Relaxed structures from a DFT study of As on Ga's site at the As core of the Frank partial of vacancy type in GaAs (F-43m)

They can include metastable forms and reference structures, such as a clean host or a free molecule. Learned potentials proposed many of the starting structures, and made any amorphous part.

The host after the guest has left (308 As and 308 Ga atoms), relaxed in r2SCAN:
616
Lattice="21.3215 -21.2769 -1.8854 20.0624 21.2769 1.9412 0 0 16.0337" pbc="T T T"
Ga 26.311 -11.051 0.042
As 26.3 -8.587 0.041
Ga 28.542 -7.602 0.014
Ga 7.851 -6.671 0.042
As 21.709 -5.309 0.045
As 28.507 -5.195 0.025
Ga 24.011 -4.544 0.041
As 7.893 -4.208 0.03
Ga 30.553 -3.874 0.04
Ga 10.259 -3.681 -0.046
Ga 3.34 -2.973 0.029
As 24.1 -2.109 0.031
Ga 29.54 -1.692 0.035
Ga 26.363 -1.221 0.021
As 3.482 -0.488 0.04
As 19.109 -18.337 0.093
Ga 21.498 -17.577 0.095
As 21.594 -15.114 0.076
Ga 23.958 -14.341 0.067
Ga 16.95 -14.099 0.074
As 23.984 -11.876 0.057
As 17.005 -11.633 0.062
Ga 19.352 -10.949 0.064
Ga 12.43 -10.418 0.076
As 19.381 -8.498 0.055
As 12.447 -7.967 0.083
Ga 21.706 -7.756 0.053
Ga 14.823 -7.431 0.053
As 33.077 -7.442 0.052
Ga 35.275 -6.251 0.064
As 14.86 -5.01 0.053
Ga 17.197 -4.347 0.056
As 35.28 -3.725 0.058
Ga 37.636 -2.845 0.06
As 17.261 -1.927 0.072
Ga 19.573 -1.178 0.058
Ga 12.687 -0.858 0.078
As 37.709 -0.349 0.051
As 12.752 1.435 0.858
Ga 9.708 7.417 1.919
As 9.611 9.946 1.917
Ga 11.689 11.342 1.947
Ga 27.509 -14.316 2.028
As 27.507 -11.8 2.043
Ga 29.717 -10.606 2
As 29.765 -8.139 2.032
Ga 25.16 -7.769 2.046
Ga 31.893 -6.764 2.05
As 25.151 -5.315 2.045
Ga 27.409 -4.378 2.031
As 31.886 -4.253 2.048
As 4.482 -3.861 2.032
Ga 6.867 -3.216 2.042
As 27.722 -1.946 2.031
Ga 23.006 -1.253 2.044
As 7.125 -0.72 2.04
As 34.066 -0.297 2.043
Ga 4.792 0.304 2.018
Ga 31.874 0.998 2.03
As 23.009 1.174 2.034
As 16.279 1.295 2.041
Ga 25.311 1.954 2.029
Ga 18.543 2.097 2.037
As 5.005 2.798 2
As 32.158 3.479 2.021
Ga 7.443 3.57 2.012
Ga 34.543 4.034 2.023
As 25.302 4.36 2.02
As 18.513 4.524 2.029
Ga 27.647 4.924 2.018
Ga 20.808 5.303 2.02
As 7.462 6.132 1.958
As 34.655 6.52 2.012
As 27.725 7.356 2.004
As 14.015 7.654 1.976
As 20.835 7.739 1.994
Ga 30.104 7.856 2.007
Ga 23.15 8.473 1.998
Ga 16.263 8.563 1.985
As 30.123 10.31 1.998
As 23.177 10.914 1.985
As 16.29 11.016 1.966
Ga 25.517 11.588 1.989
Ga 18.593 11.855 1.972
As 25.548 14.032 1.978
As 18.627 14.315 1.962
Ga 20.964 15.094 1.969
As 21.033 17.556 1.96
As 22.692 -18.405 2.098
Ga 17.939 -17.483 2.094
As 25.146 -15.149 2.066
As 18.067 -15.003 2.082
Ga 20.431 -14.273 2.079
As 20.486 -11.809 2.07
As 13.551 -11.343 2.07
Ga 22.826 -11.045 2.061
Ga 15.907 -10.733 2.075
As 22.846 -8.585 2.057
As 15.932 -8.289 2.073
As 8.952 -7.588 2.053
Ga 18.276 -7.634 2.065
Ga 11.304 -6.996 2.059
As 18.303 -5.197 2.062
As 11.32 -4.517 2.058
Ga 20.617 -4.462 2.056
Ga 13.742 -4.214 2.068
Ga 34.053 -2.923 2.054
As 20.7 -2.025 2.051
As 13.739 -1.835 2.07
Ga 16.095 -1.103 2.055
Ga 38.949 0.46 2.053
As 11.356 4.657 2.127
Ga 13.771 5.239 2.057
As 12.767 1.435 3.348
Ga 15.069 2.129 3.95
As 19.965 20.878 3.949
Ga 26.3 -11.047 4.047
As 12.451 -7.952 4.043
Ga 28.524 -7.574 4.038
As 28.497 -5.174 4.043
Ga 30.551 -3.868 4.05
Ga 3.343 -2.964 4.027
As 17.261 -1.921 4.042
Ga 29.538 -1.688 4.019
Ga 19.573 -1.174 4.041
As 3.489 -0.48 4
Ga 1.156 0.401 3.995
As 30.536 0.506 4.04
Ga 35.359 0.524 4.038
As 26.397 1.152 4.049
Ga 21.882 2.018 4.032
As 35.619 3.054 4.032
Ga 11.063 3.157 4.032
Ga 3.77 3.652 3.978
As 28.736 4.117 4.042
As 15.079 4.521 3.998
As 21.912 4.452 4.024
Ga 31.124 4.477 4.038
Ga 24.219 5.192 4.037
Ga 17.364 5.35 4.014
As 10.867 6.839 3.983
As 31.213 6.934 4.018
Ga 33.578 7.476 4.021
As 24.269 7.619 4
As 17.42 7.781 3.989
Ga 12.792 8.306 3.967
Ga 26.61 8.268 3.987
Ga 19.719 8.58 3.999
As 12.897 10.744 3.965
As 26.637 10.699 3.987
As 19.738 11.028 3.98
Ga 29.012 11.232 4
Ga 15.122 11.79 3.968
Ga 22.063 11.786 3.986
As 22.106 14.241 3.975
As 15.149 14.267 3.958
Ga 24.457 14.947 3.983
Ga 17.463 15.137 3.963
As 17.5 17.605 3.953
Ga 19.865 18.401 3.959
As 19.109 -18.338 4.099
Ga 21.497 -17.578 4.099
As 21.592 -15.115 4.084
Ga 23.954 -14.342 4.072
Ga 16.951 -14.104 4.089
As 23.978 -11.877 4.066
As 17.007 -11.637 4.085
Ga 19.355 -10.95 4.078
Ga 12.437 -10.405 4.059
As 26.295 -8.583 4.053
As 19.384 -8.499 4.075
Ga 21.71 -7.758 4.066
Ga 14.823 -7.41 4.088
As 33.067 -7.421 4.067
Ga 7.853 -6.66 4.059
Ga 35.272 -6.243 4.069
As 21.713 -5.311 4.065
As 14.855 -4.984 4.096
Ga 24.017 -4.549 4.055
Ga 17.197 -4.341 4.065
As 7.893 -4.191 4.063
As 35.277 -3.719 4.059
Ga 37.634 -2.842 4.067
As 24.103 -2.114 4.057
Ga 26.367 -1.229 4.05
Ga 12.702 -0.865 4.07
As 37.708 -0.346 4.055
Ga 8.227 0.109 4.128
As 19.59 1.257 4.057
As 8.572 2.597 4.053
Ga 10.259 -3.667 4.155
As 10.335 -1.241 4.768
Ga 28.612 1.828 4.802
Ga 9.515 7.58 5.809
As 7.368 6.205 5.936
As 9.537 10.058 5.922
Ga 11.676 11.37 5.95
Ga 29.675 -10.569 6.033
As 4.463 -3.854 6.038
Ga 16.212 -1.038 6.049
Ga 4.66 0.348 6.02
Ga 31.935 0.878 6.042
As 16.12 1.367 6.027
Ga 25.217 1.914 6.042
Ga 18.434 2.119 6.032
As 4.957 2.831 5.994
As 32.156 3.416 6.031
Ga 7.376 3.652 5.997
Ga 34.53 4.025 6.037
As 25.338 4.342 6.024
As 18.494 4.545 6.025
Ga 27.669 5.059 6.023
Ga 20.799 5.299 6.02
As 34.655 6.512 6.028
As 27.71 7.455 6.011
As 13.998 7.555 5.957
As 20.857 7.739 5.995
Ga 30.107 7.875 6.015
Ga 16.253 8.528 5.994
Ga 23.169 8.48 6.002
As 30.133 10.326 6.007
As 23.185 10.919 5.991
As 16.283 10.99 5.972
Ga 25.529 11.575 5.997
Ga 18.589 11.847 5.982
As 25.556 14.027 5.99
As 18.624 14.31 5.969
Ga 20.963 15.095 5.975
As 21.035 17.557 5.964
As 22.682 -18.404 6.11
Ga 17.942 -17.486 6.104
As 25.131 -15.142 6.089
As 18.071 -15.008 6.093
Ga 20.434 -14.276 6.09
Ga 27.484 -14.297 6.061
As 20.49 -11.812 6.082
As 27.486 -11.787 6.065
As 13.542 -11.316 6.079
Ga 22.829 -11.048 6.074
Ga 15.902 -10.723 6.093
As 22.851 -8.588 6.07
As 15.923 -8.274 6.101
As 29.755 -8.109 6.055
Ga 25.163 -7.77 6.063
As 8.972 -7.588 6.059
Ga 18.27 -7.624 6.08
Ga 11.355 -7.102 6.069
Ga 31.886 -6.741 6.065
As 25.157 -5.316 6.06
As 18.287 -5.186 6.081
As 11.406 -4.673 6.069
Ga 20.604 -4.458 6.069
Ga 27.412 -4.373 6.057
As 31.882 -4.232 6.063
Ga 13.747 -4.048 6.081
Ga 6.828 -3.175 6.056
Ga 34.068 -2.933 6.064
As 20.652 -2.022 6.068
As 27.745 -1.944 6.052
As 13.872 -1.613 6.064
Ga 22.969 -1.259 6.057
As 6.914 -0.641 6.069
As 34.129 -0.323 6.053
Ga 38.957 0.459 6.06
As 22.936 1.169 6.05
Ga 13.972 5.115 6.072
As 12.013 3.558 6.363
As 10.357 -1.201 7.29
Ga 28.613 1.833 7.274
Ga 12.664 -0.486 7.877
Ga 8.327 0.216 7.936
As 10.632 7 7.855
Ga 12.829 8.227 7.948
As 7.91 -4.178 8.036
Ga 10.268 -3.622 7.965
Ga 3.347 -2.956 8.042
Ga 26.365 -1.221 8.043
As 3.492 -0.471 8.048
Ga 1.154 0.401 8.032
As 30.534 0.51 8.041
As 26.398 1.159 8.034
As 19.544 1.272 8.047
As 8.56 2.859 8.033
As 35.622 3.051 8.041
Ga 3.75 3.661 7.989
As 28.735 4.127 8.012
As 21.913 4.455 8.024
Ga 31.126 4.481 8.019
Ga 24.221 5.193 8.008
As 31.214 6.939 8.019
Ga 33.576 7.494 8.026
As 24.27 7.622 8.012
As 17.471 7.81 7.985
Ga 26.61 8.269 8.032
Ga 19.762 8.6 7.995
As 12.869 10.689 7.95
As 26.639 10.701 8.012
As 19.756 11.044 7.986
Ga 29.011 11.235 8.01
Ga 15.108 11.768 7.966
Ga 22.078 11.797 7.993
As 15.14 14.255 7.961
As 22.111 14.25 7.982
Ga 24.459 14.954 7.986
Ga 17.459 15.132 7.969
As 17.5 17.605 7.959
Ga 19.871 18.405 7.966
As 19.989 20.882 7.955
As 19.11 -18.34 8.111
Ga 21.497 -17.577 8.115
As 21.591 -15.115 8.1
Ga 23.951 -14.34 8.098
Ga 16.955 -14.103 8.097
As 23.975 -11.876 8.085
As 17.012 -11.638 8.091
Ga 26.295 -11.046 8.078
Ga 19.359 -10.949 8.086
Ga 12.435 -10.402 8.093
As 26.295 -8.584 8.073
As 19.387 -8.497 8.08
As 12.447 -7.943 8.102
Ga 21.712 -7.757 8.075
Ga 28.526 -7.578 8.073
As 33.069 -7.433 8.066
Ga 14.804 -7.347 8.096
Ga 7.865 -6.649 8.055
Ga 35.273 -6.251 8.079
As 21.713 -5.31 8.07
As 28.499 -5.177 8.069
As 14.821 -4.894 8.111
Ga 24.016 -4.547 8.064
Ga 17.179 -4.306 8.079
Ga 30.55 -3.865 8.073
As 35.278 -3.724 8.074
Ga 37.636 -2.845 8.076
As 24.102 -2.111 8.057
As 17.216 -1.882 8.101
Ga 29.538 -1.685 8.062
Ga 19.542 -1.159 8.08
As 37.71 -0.349 8.067
Ga 35.361 0.522 8.065
Ga 21.851 2.022 8.054
Ga 15.015 2.159 8.065
Ga 10.592 4.53 8.108
As 15.182 4.551 8.093
Ga 17.443 5.39 8.055
As 12.608 1.931 8.23
Ga 9.468 7.609 9.871
As 14.1 7.675 9.943
As 9.521 10.067 9.934
Ga 11.683 11.355 9.947
As 4.499 -3.838 10.044
Ga 6.886 -3.18 10.038
As 7.166 -0.664 10.013
Ga 4.801 0.313 10.028
Ga 31.877 0.998 10.049
Ga 25.296 1.959 10.046
As 4.93 2.817 10.013
As 32.16 3.48 10.039
Ga 7.301 3.639 9.992
Ga 34.545 4.034 10.042
As 25.297 4.365 10.034
As 18.551 4.543 10.046
Ga 27.644 4.929 10.035
Ga 20.841 5.311 10.037
As 7.352 6.202 9.976
As 34.659 6.52 10.031
As 27.726 7.362 10.022
As 20.857 7.75 10.011
Ga 30.106 7.862 10.025
Ga 23.169 8.484 10.015
Ga 16.349 8.599 9.981
As 30.13 10.32 10.016
As 23.192 10.927 10.001
As 16.309 11.039 9.974
Ga 25.531 11.602 10.006
Ga 18.615 11.873 9.986
As 25.563 14.05 9.993
As 18.636 14.329 9.976
Ga 20.975 15.107 9.984
As 21.04 17.567 9.975
As 22.685 -18.407 10.125
Ga 17.942 -17.489 10.114
As 25.14 -15.15 10.107
As 18.07 -15.011 10.102
Ga 20.433 -14.278 10.105
Ga 27.494 -14.306 10.108
As 20.488 -11.814 10.092
As 27.492 -11.799 10.089
As 13.552 -11.336 10.084
Ga 22.826 -11.048 10.091
Ga 15.904 -10.716 10.087
Ga 29.702 -10.62 10.093
As 22.848 -8.588 10.08
As 15.927 -8.262 10.082
As 29.766 -8.151 10.079
Ga 25.159 -7.77 10.078
As 8.968 -7.565 10.066
Ga 18.274 -7.616 10.08
Ga 11.318 -6.952 10.073
Ga 31.894 -6.769 10.076
As 25.153 -5.316 10.07
As 18.291 -5.177 10.075
As 11.318 -4.457 10.071
Ga 20.608 -4.452 10.071
Ga 27.405 -4.368 10.071
As 31.889 -4.258 10.071
Ga 13.685 -3.918 10.081
Ga 34.055 -2.925 10.072
As 20.68 -2.013 10.065
As 27.721 -1.939 10.063
As 13.586 -1.444 10.074
Ga 22.99 -1.246 10.06
Ga 16.029 -1.029 10.084
As 34.068 -0.298 10.06
Ga 38.949 0.458 10.069
As 22.988 1.182 10.05
As 16.159 1.364 10.057
Ga 18.461 2.117 10.058
Ga 14.036 5.282 10.105
As 11.585 4.815 10.438
As 10.858 6.88 11.718
Ga 12.904 8.289 11.93
Ga 3.345 -2.966 12.042
As 17.223 -1.889 12.049
Ga 29.54 -1.691 12.038
As 3.491 -0.482 12.01
Ga 1.156 0.398 12.011
Ga 21.853 2.024 12.045
As 8.423 2.58 12.009
Ga 10.79 3.185 11.994
Ga 3.755 3.652 12.027
As 31.215 6.937 12.034
Ga 33.579 7.48 12.036
As 24.274 7.626 12.022
As 17.457 7.812 12.008
Ga 26.615 8.277 12.006
Ga 19.752 8.603 12.016
As 12.891 10.725 11.953
As 26.647 10.712 12.004
As 19.755 11.047 11.997
Ga 29.023 11.25 12.015
Ga 15.13 11.779 11.979
Ga 22.079 11.801 12.002
As 15.148 14.258 11.969
As 22.12 14.257 11.991
Ga 24.472 14.965 11.998
Ga 17.464 15.134 11.979
As 17.5 17.603 11.969
Ga 19.867 18.401 11.975
As 19.966 20.878 11.964
As 19.111 -18.341 12.122
Ga 21.5 -17.582 12.13
As 21.596 -15.119 12.111
Ga 23.959 -14.347 12.116
Ga 16.949 -14.107 12.1
As 23.98 -11.881 12.097
As 17.006 -11.641 12.088
Ga 26.302 -11.053 12.097
Ga 19.353 -10.95 12.092
Ga 12.44 -10.396 12.072
As 26.296 -8.588 12.082
As 19.383 -8.498 12.082
As 12.448 -7.94 12.051
Ga 21.707 -7.756 12.081
Ga 28.529 -7.586 12.08
As 33.076 -7.456 12.072
Ga 14.805 -7.349 12.067
Ga 7.854 -6.659 12.07
Ga 35.274 -6.256 12.085
As 21.709 -5.309 12.074
As 28.502 -5.184 12.072
As 14.822 -4.897 12.051
Ga 24.011 -4.544 12.071
Ga 17.18 -4.313 12.074
As 7.889 -4.19 12.066
Ga 30.554 -3.871 12.073
As 35.279 -3.728 12.073
Ga 37.636 -2.846 12.084
As 24.097 -2.109 12.067
Ga 19.546 -1.158 12.052
Ga 26.359 -1.22 12.067
As 37.708 -0.349 12.072
As 30.538 0.504 12.056
Ga 35.359 0.521 12.056
As 26.396 1.159 12.059
As 19.546 1.273 12.069
Ga 15.077 2.199 12.056
As 35.621 3.051 12.051
As 28.736 4.12 12.057
As 21.917 4.458 12.051
Ga 31.125 4.48 12.054
As 15.204 4.573 12.085
Ga 24.224 5.197 12.058
Ga 17.474 5.389 12.05
Ga 10.255 -3.673 12.18
Ga 8.217 0.06 12.152
Ga 12.651 -0.698 12.304
As 12.707 1.73 12.377
As 10.315 -1.264 12.842
Ga 28.615 1.829 12.813
As 9.628 9.857 13.893
Ga 29.771 -10.703 14.042
As 29.791 -8.208 14.049
Ga 4.645 0.321 14.046
As 22.938 1.171 14.05
Ga 25.219 1.919 14.049
As 4.966 2.803 14.028
As 32.155 3.415 14.046
As 25.34 4.346 14.045
Ga 27.672 5.061 14.041
As 7.415 6.121 13.969
As 34.653 6.511 14.043
Ga 9.671 7.284 13.979
As 27.713 7.458 14.03
As 13.997 7.598 13.984
As 20.851 7.739 14.024
Ga 30.109 7.881 14.032
Ga 16.262 8.536 14.003
Ga 23.165 8.48 14.025
As 30.135 10.334 14.022
As 23.185 10.92 14.009
As 16.286 10.997 13.99
Ga 11.691 11.32 13.965
Ga 25.529 11.576 14.014
Ga 18.592 11.85 13.997
As 25.556 14.028 14.005
As 18.625 14.312 13.986
Ga 20.965 15.095 13.991
As 21.036 17.558 13.98
As 22.7 -18.408 14.135
Ga 17.938 -17.487 14.12
As 25.172 -15.156 14.111
As 18.066 -15.008 14.107
Ga 20.428 -14.276 14.108
Ga 27.554 -14.343 14.117
As 20.485 -11.812 14.096
As 27.526 -11.827 14.082
As 13.539 -11.317 14.091
Ga 22.823 -11.045 14.094
Ga 15.899 -10.725 14.084
As 22.846 -8.585 14.084
As 15.921 -8.277 14.066
Ga 25.157 -7.765 14.079
As 8.965 -7.593 14.075
Ga 18.267 -7.627 14.083
Ga 11.351 -7.12 14.087
Ga 31.895 -6.782 14.075
As 25.153 -5.312 14.073
As 18.285 -5.19 14.074
As 11.406 -4.698 14.083
Ga 20.601 -4.458 14.074
Ga 27.407 -4.367 14.068
As 31.891 -4.263 14.074
Ga 13.755 -4.096 14.102
As 4.444 -3.879 14.055
Ga 6.808 -3.227 14.065
Ga 34.069 -2.945 14.079
As 20.652 -2.022 14.064
As 27.74 -1.939 14.062
Ga 22.967 -1.256 14.064
Ga 16.214 -1.047 14.096
As 6.878 -0.714 14.064
As 34.127 -0.331 14.068
Ga 38.958 0.455 14.078
Ga 31.935 0.876 14.057
As 16.114 1.359 14.113
Ga 18.436 2.111 14.086
Ga 7.399 3.576 14.056
As 11.984 3.618 14.081
Ga 34.529 4.024 14.052
As 18.509 4.539 14.079
Ga 13.966 5.165 14.079
Ga 20.811 5.299 14.057
As 13.884 -1.674 14.151
Ga 28.614 1.83 15.285
As 10.328 -1.256 15.363
As 10.937 6.708 15.94
Ga 8.216 0.078 15.978
As 26.398 1.159 16.042
As 8.569 2.563 16.041
Ga 3.782 3.644 16.034
As 28.736 4.124 16.027
Ga 31.126 4.481 16.034
Ga 24.223 5.192 16.033
As 31.213 6.938 16.034
Ga 33.574 7.494 16.04
As 24.267 7.62 16.032
As 17.417 7.781 16.019
Ga 12.803 8.273 15.991
Ga 19.717 8.577 16.018
As 12.893 10.718 15.974
As 26.634 10.697 16.03
As 19.736 11.025 16.005
Ga 29.007 11.232 16.026
Ga 15.119 11.782 15.99
Ga 22.06 11.78 16.011
As 22.096 14.233 15.999
As 15.148 14.263 15.979
Ga 24.443 14.933 16.004
Ga 17.463 15.136 15.988
As 17.503 17.606 15.977
Ga 19.874 18.404 15.984
As 19.991 20.881 15.973
Ga 1.153 0.398 16.052
As 30.533 0.505 16.055
Ga 35.36 0.519 16.08
As 19.594 1.252 16.059
Ga 21.886 2.017 16.066
As 35.619 3.049 16.056
As 15.071 4.535 16.136
As 21.919 4.451 16.056
Ga 17.365 5.351 16.078
Ga 26.608 8.266 16.051
Ga 15.039 2.139 16.184
Ga 11.037 3.128 16.293
